Computed values

1. trigonal ordered Cs0.25Rb0.5K0.25S (P31m): derived from G0W0@HSE06 G0W0 correction to the HSE06 band gap 1.60 eV
2. rock-salt calcium monotelluride (Fm-3m), start: HSE06: derived from G0W0@HSE06 G0W0 correction to the HSE06 band gap 0.93 eV